When an O atom (bonded to 2 In and 2 Ga; to 1 In and 2 Ga without the defect; 2.98 Å from the defect) at an O vacancy (charge 0; the missing O was bonded to 3 In; nearest metals In at 1.7 Å, In at 2.0 Å, In at 2.2 Å, In at 3.2 Å and In at 3.3 Å) in a-In-Ga-O (cation ratio In:Ga = 2:1) is calculated with LAK on r2SCAN geometries (remark: such values missed their lab check; a learned potential made the glass), the ¹⁷O quadrupole coupling constant (C_Q) is 4.46 MHz. When an O atom (of a hydroxyl; neighbours In at 2.18 Å (which has 5 O), In at 2.18 Å (6 O), In at 2.39 Å (6 O); H at 0.976 Å; 0.98 Å from the defect) at interstitial H (charge +1; as a hydroxyl; nearest metals In at 2.5 Å, In at 2.6 Å, In at 2.7 Å, Ga at 2.8 Å and Ga at 2.8 Å) in a-In-Ga-O (cation ratio In:Ga = 1:1) is calculated with LAK on r2SCAN geometries (remark: such values missed their lab check; a learned potential made the glass; includes a lasting rearrangement of the glass), the ¹⁷O quadrupole coupling constant (C_Q) is -5.61 MHz and the electric-field-gradient (EFG) asymmetry η is 0.49. We ran DFT (r2SCAN) on an O atom (bonded to 3 Ga; 3.09 Å from the defect) at interstitial H (charge -1; as a hydroxyl; nearest metals Ga at 2.4 Å, Ga at 2.5 Å, Ga at 2.9 Å, Ga at 3.0 Å and Ga at 3.2 Å) in a-Ga-Zn-O (cation ratio Ga:Zn = 5:1) (remark: such values missed their lab check; a learned potential made the glass; metals trap two of the electrons; includes a lasting rearrangement of the glass) and found that its ¹⁷O quadrupole coupling constant (C_Q) is 5.85 MHz and its electric-field-gradient (EFG) asymmetry η is 0.13. We ran LAK on r2SCAN geometries on an O atom (bonded to 2 In and 2 Zn at 1.93 to 2.16 Å) in amorphous InGaZnO_x (In/Ga/Zn molar ratio 3/1/1) (undefected host, quenched structure no. 8) (remark: such values missed their lab check; a learned potential made the glass) and found that its ¹⁷O quadrupole coupling constant (C_Q) is 2.13 MHz. We ran LAK on r2SCAN geometries on an O atom (bonded to 1 In and 2 Ga; to 1 In and 3 Ga without the defect; 2.81 Å from the defect) at interstitial H (charge -1; as a hydroxyl; nearest metals In at 2.6 Å, Ga at 2.8 Å, In at 2.9 Å, Ga at 3.0 Å and In at 3.1 Å) in amorphous InGaZnO_x (In/Ga/Zn molar ratio 2/3/1) (remark: such values missed their lab check; a learned potential made the glass; metals trap two of the electrons, and in HSE06 such forms are almost never as stable as charge +1; includes a lasting rearrangement of the glass) and found that its ¹⁷O quadrupole coupling constant (C_Q) is 5.10 MHz. We ran LAK on r2SCAN geometries on an O atom (bonded to 3 In at 2.08 to 2.10 Å) (the higher in coupling of 2 such) in a-In-Zn-O (cation ratio In:Zn = 5:1) (undefected host, quenched structure no. 3) (remark: such values missed their lab check; a learned potential made the glass; the sign means little, as η is near 1) and found that its ¹⁷O quadrupole coupling constant (C_Q) is 2.52 MHz. When an O atom (bonded to 3 In; 3.27 Å from the defect) at an O vacancy (charge +2; the missing O was bonded to 2 In and 2 Zn; nearest metals Zn at 2.2 Å, In at 2.3 Å, In at 2.5 Å, Zn at 2.5 Å and In at 3.4 Å) in amorphous InGaZnO_x (In/Ga/Zn molar ratio 10/1/1) is calculated with HSE06 on r2SCAN geometries (remark: such values missed their lab check; a learned potential made the glass), the ¹⁷O quadrupole coupling constant (C_Q) is 5.07 MHz. We ran LAK on r2SCAN geometries on an O atom (bonded to 4 Zn; 2.52 Å from the defect) at an O vacancy (charge +2; the missing O was bonded to 1 Ga and 2 Zn; nearest metals Zn at 1.8 Å, Zn at 1.8 Å, Ga at 2.9 Å, Zn at 3.1 Å and Zn at 3.5 Å) in a-Ga-Zn-O (cation ratio Ga:Zn = 1:5) (remark: such values missed their lab check; a learned potential made the glass) and found that its ¹⁷O quadrupole coupling constant (C_Q) is 3.64 MHz. When an O atom (bonded to 1 In, 2 Ga and 1 Zn; 3.80 Å from the defect) at interstitial H (charge +1; as a hydroxyl; nearest metals Ga at 2.2 Å, Ga at 2.4 Å, Zn at 2.5 Å, In at 3.0 Å and In at 3.0 Å) in amorphous InGaZnO_x (In/Ga/Zn molar ratio 3/2/1) is calculated with DFT (r2SCAN) (remark: such values missed their lab check; a learned potential made the glass), the ¹⁷O quadrupole coupling constant (C_Q) is 1.11 MHz and the electric-field-gradient (EFG) asymmetry η is 0.40. When an O atom (bonded to 3 Ga at 1.84 to 1.94 Å) in amorphous Ga-Zn oxide (Ga:Zn = 2:1) (defect-free, quenched sample 8) is calculated with r2SCAN with semicore states (remark: such values missed their lab check; a learned potential made the glass), the ¹⁷O quadrupole coupling constant (C_Q) is 5.24 MHz. We ran LAK on r2SCAN geometries on an O atom (bonded to 1 In and 2 Ga at 1.85 to 2.27 Å) in amorphous In-Ga oxide (In:Ga = 1:2) (defect-free, quenched sample 6) (remark: such values missed their lab check; a learned potential made the glass) and found that its ¹⁷O quadrupole coupling constant (C_Q) is 4.82 MHz. When an O atom (bonded to 3 In and 1 Zn at 2.04 to 2.22 Å) in amorphous InGaZnO_x (In/Ga/Zn molar ratio 5/1/6) (undefected host, quenched structure no. 5) is calculated with r2SCAN with semicore states (remark: such values missed their lab check; a learned potential made the glass), the ¹⁷O quadrupole coupling constant (C_Q) is 2.41 MHz. When an O atom (bonded to 1 In and 3 Ga; to 1 In and 2 Ga without the defect; 3.82 Å from the defect) at an O vacancy (charge 0; the missing O was bonded to 3 Ga; nearest metals Ga at 1.9 Å, Ga at 2.2 Å, Ga at 2.4 Å, Ga at 2.6 Å and Ga at 3.9 Å) in amorphous In-Ga oxide (In:Ga = 1:5) is calculated with LAK on r2SCAN geometries (remark: such values missed their lab check; a learned potential made the glass), the ¹⁷O quadrupole coupling constant (C_Q) is -2.01 MHz. We ran LAK on r2SCAN geometries on an O atom (bonded to 1 In, 1 Ga and 1 Zn; 3.17 Å from the defect) at an O vacancy holding two H (charge 0; as two H on metals; the missing O was bonded to 2 In and 2 Zn; nearest metals In at 2.0 Å, Zn at 2.0 Å, Zn at 2.2 Å, In at 2.7 Å and Ga at 3.3 Å) in InGaZnO₄ (amorphous, quench rate = 3 K/ps) (remark: such values missed their lab check; a learned potential made the glass) and found that its ¹⁷O quadrupole coupling constant (C_Q) is 4.84 MHz. We ran HSE06 on r2SCAN geometries on an O atom (bonded to 2 In and 2 Zn; 3.75 Å from the defect) at an O vacancy (charge 0; the missing O was bonded to 4 Zn; nearest metals Zn at 1.6 Å, Zn at 1.9 Å, Zn at 1.9 Å, Zn at 3.0 Å and In at 3.6 Å) in amorphous InGaZnO_x (In/Ga/Zn molar ratio 1/1/4) (remark: such values missed their lab check; a learned potential made the glass) and found that its ¹⁷O quadrupole coupling constant (C_Q) is -4.02 MHz. We ran DFT (r2SCAN) on an O atom (neighbours In at 2.04 Å (which has 5 O), In at 2.12 Å (5 O), In at 2.27 Å (6 O); 3.03 Å from the defect) at an O vacancy (charge +2; the missing O was bonded to 4 In; nearest metals In at 2.6 Å, In at 2.7 Å, In at 2.7 Å, In at 2.8 Å and Zn at 3.4 Å) in a-In-Zn-O (cation ratio In:Zn = 1:1) (remark: such values missed their lab check; a learned potential made the glass; includes a lasting rearrangement of the glass) and found that its ¹⁷O quadrupole coupling constant (C_Q) is 3.23 MHz and its electric-field-gradient (EFG) asymmetry η is 0.68. We ran r2SCAN with semicore states on an O atom (bonded to 3 Ga at 1.84 to 1.87 Å) in amorphous-phase Ga₂O₃ (undefected host, quenched structure no. 8) (remark: such values missed their lab check; a learned potential made the glass) and found that its ¹⁷O quadrupole coupling constant (C_Q) is 4.02 MHz. We ran r2SCAN with semicore states on an O atom (bonded to 1 Ga and 3 Zn at 1.87 to 2.17 Å) in a-Ga-Zn-O (cation ratio Ga:Zn = 1:1) (undefected host, quenched structure no. 7) (remark: such values missed their lab check; a learned potential made the glass) and found that its ¹⁷O quadrupole coupling constant (C_Q) is -2.74 MHz. We ran LAK on r2SCAN geometries on an O atom (bonded to 1 Ga and 3 Zn; 2.90 Å from the defect) at an O vacancy (charge +2; the missing O was bonded to 1 Ga and 3 Zn; nearest metals Zn at 2.5 Å, Zn at 2.7 Å, Zn at 2.8 Å, Zn at 2.9 Å and Ga at 3.0 Å) in a-Ga-Zn-O (cation ratio Ga:Zn = 1:2) (remark: such values missed their lab check; a learned potential made the glass; includes a lasting rearrangement of the glass) and found that its ¹⁷O quadrupole coupling constant (C_Q) is -2.36 MHz. We ran HSE06 on r2SCAN geometries on an O atom (bonded to 1 Ga and 2 Zn; 2.85 Å from the defect) (the higher in coupling of 2 such) at interstitial H (charge -1; as H on metal; nearest metals Zn at 1.6 Å, Zn at 1.9 Å, Zn at 2.7 Å, Ga at 2.9 Å and Zn at 3.3 Å) in amorphous InGaZnO_x (In/Ga/Zn molar ratio 1/3/6) (remark: such values missed their lab check; a learned potential made the glass; usually not the lowest form at this charge; includes a lasting rearrangement of the glass) and found that its ¹⁷O quadrupole coupling constant (C_Q) is 5.20 MHz. We ran LAK on r2SCAN geometries on an O atom (bonded to 4 In; 3.73 Å from the defect) at an O vacancy (charge +2; the missing O was bonded to 3 In; nearest metals In at 2.3 Å, In at 2.3 Å, In at 2.6 Å, In at 3.0 Å and In at 3.5 Å) in amorphous-phase In₂O₃ (remark: such values missed their lab check; a learned potential made the glass; includes a lasting rearrangement of the glass) and found that its ¹⁷O quadrupole coupling constant (C_Q) is -1.66 MHz. We ran LAK on r2SCAN geometries on an O atom (bonded to 1 In, 1 Ga and 1 Zn at 1.85 to 2.13 Å) in amorphous InGaZnO_x (In/Ga/Zn molar ratio 2/1/3) (undefected host, quenched structure no. 7) (remark: such values missed their lab check; a learned potential made the glass) and found that its ¹⁷O quadrupole coupling constant (C_Q) is 4.99 MHz. When an O atom (bonded to 3 Ga; 3.74 Å from the defect) at interstitial H (charge -1; as a hydroxyl; nearest metals Ga at 2.5 Å, In at 2.7 Å, In at 2.8 Å, In at 3.2 Å and Ga at 3.2 Å) in amorphous In-Ga-Zn oxide (In:Ga:Zn = 1:4:1) is calculated with HSE06 on r2SCAN geometries (remark: such values missed their lab check; a learned potential made the glass; metals trap two of the electrons, and in HSE06 such forms are almost never as stable as charge +1), the ¹⁷O quadrupole coupling constant (C_Q) is 5.19 MHz. When an O atom (bonded to 2 In and 2 Zn; 2.58 Å from the defect) at an O vacancy holding one H (charge -1; as H on metal; the missing O was bonded to 2 In and 2 Zn; nearest metals Zn at 1.9 Å, In at 1.9 Å, Zn at 2.1 Å, In at 2.4 Å and Zn at 2.7 Å) in amorphous In-Zn oxide (In:Zn = 1:3) is calculated with DFT (r2SCAN) (remark: such values missed their lab check; a learned potential made the glass; it may ionize in a larger cell; metals trap two of the electrons, and in HSE06 such forms are almost never as stable as charge +1), the ¹⁷O quadrupole coupling constant (C_Q) is 3.61 MHz and the electric-field-gradient (EFG) asymmetry η is 0.66.